Simulation summary

[rev-vdW-DF2] bare Ru(0001), ordered monolayer of the amine C18H39N (R-NH2 → RNH2*, R = octadecyl), 3.97 molecules per nm², 1 per cell (remark: this kind of calculation missed its lab check; such changes were mostly too negative): change in work function after coating (Δφ) = -2.77 eV
[BEEF-vdW on rev-vdW-DF2 geometries] bare W(110) surface, ordered monolayer of the thiol C8H18S (R-SH → RS* + ½ H2, R = octyl), 3.54 molecules per nm², 1 per cell (remark: this kind of calculation missed its lab check; such changes were mostly too negative): change in work function after coating (Δφ) = -1.72 eV
[rev-vdW-DF2] bare θ-TaN(0001), ending in Ta, ordered monolayer of the phosphonic acid C8H19O3P (R-PO(OH)2 → RPO3H* + ½ H2, R = octyl), 4.48 molecules per nm², 1 per cell (remark: this kind of calculation missed its lab check; such changes were mostly too negative): change in work function after coating (Δφ) = -3.46 eV
[BEEF-vdW on rev-vdW-DF2 geometries] adsorbate-free β-phase Ga2O3(010), ordered monolayer of the phosphonic acid C4H11O3P (R-PO(OH)2 → RPO3H* + H*, R = butyl, H* on a surface anion), 1.46 molecules per nm², 1 per cell (remark: this kind of calculation missed its lab check; such changes were mostly too negative; protons moved, so the layer isn't quite the equation's product): work function shift relative to the uncoated surface, from the vacuum potential step in the absence of band bending = -0.41 eV
[optB88-vdW on rev-vdW-DF2 geometries] bare Au(111) surface, ordered monolayer of the carboxylic acid C12H25NO2 (R-COOH → RCOO* + ½ H2, R = 11-aminoundecyl), 3.92 molecules per nm², 2 per cell (remark: this kind of calculation missed its lab check; such changes were mostly too negative; noisy by about 0.05 eV; without the herringbone reconstruction): change in work function after coating (Δφ) = -0.35 eV
[rev-vdW-DF2] bare RuAl(110), ordered monolayer of the carboxylic acid C11H5F17O2 (R-COOH → RCOO* + ½ H2, R = 1H,1H,2H,2H-perfluorodecyl), 3.19 molecules per nm², 2 per cell (remark: this kind of calculation missed its lab check; r2SCAN+rVV10's magnetism here may be an artefact; such changes were mostly too negative): change in work function after coating (Δφ) = 0.89 eV
[BEEF-vdW on rev-vdW-DF2 geometries] bare tetragonal SrTiO3(001), TiO2-ended, ordered monolayer of the carboxylic acid C5H10O2 (R-COOH → RCOO* + H*, R = butyl, H* on a surface anion), 4.95 molecules per nm², 3 per cell (remark: this kind of calculation missed its lab check; such changes were mostly too negative): work function shift relative to the uncoated surface, from the vacuum potential step in the absence of band bending = -0.61 eV
[optB88-vdW on rev-vdW-DF2 geometries] bare Ir(111) surface, ordered monolayer of the phosphonic acid C6H6F9O3P (R-PO(OH)2 → RPO3H* + ½ H2, R = 1H,1H,2H,2H-perfluorohexyl), 2.24 molecules per nm², 1 per cell (remark: this kind of calculation missed its lab check; such changes were mostly too negative; noisy by about 0.05 eV): change in work function after coating (Δφ) = -0.86 eV
[r2SCAN+rVV10 on rev-vdW-DF2 geometries] pristine α-Al2O3(1-102), ordered monolayer of the phosphonic acid C10H6F17O3P (R-PO(OH)2 → RPO3H* + H*, R = 1H,1H,2H,2H-perfluorodecyl, H* on a surface anion), 2.74 molecules per nm², 2 per cell (remark: this kind of calculation missed its lab check; such changes were mostly too negative; protons moved, so the layer isn't quite the equation's product): work function shift relative to the uncoated surface, from the vacuum potential step in the absence of band bending = 0.86 eV
[BEEF-vdW on rev-vdW-DF2 geometries] bare monoclinic HfO2(001), ordered monolayer of the sulfonic acid C10H5F17O3S (R-SO3H → RSO3* + H*, R = 1H,1H,2H,2H-perfluorodecyl, H* on a surface anion), 2.53 molecules per nm², 2 per cell (remark: this kind of calculation missed its lab check; such changes were mostly too negative; the surface may rebuild to a lower form; includes a rearrangement of the surface): work function shift relative to the uncoated surface, from the vacuum potential step in the absence of band bending = -0.45 eV
[BEEF-vdW on rev-vdW-DF2 geometries] bare Ta(110), ordered monolayer of the sulfonic acid C6H6O3S (R-SO3H → RSO3* + ½ H2, R = phenyl), 5.21 molecules per nm², 2 per cell (remark: this kind of calculation missed its lab check; such changes were mostly too negative; a packing with broken molecules is lower, so the layer may not last): change in work function after coating (Δφ) = -2.75 eV
[r2SCAN+rVV10 on rev-vdW-DF2 geometries] bare Re(0001) surface, ordered monolayer of the thiol C18H38S (R-SH → RS* + ½ H2, R = octadecyl), 5.08 molecules per nm², 1 per cell (remark: this kind of calculation missed its lab check; such changes were mostly too negative): change in work function after coating (Δφ) = -1.84 eV